First-principles data

Compound; Space group; Theory; Result
GeSi2N4; Cc, #9; PBE; "lattice constant a 6.578 Å; lattice parameter b 9.393 Å; lattice parameter c 5.722 Å; theoretical density 4.239 g/cm³; mean distance to the closest neighbouring atom 1.762 Å; angle between the a and c axes of the conventional cell 125.0 °"
VPtNi; Pmmm, #47; PBEsol; K0 259 GPa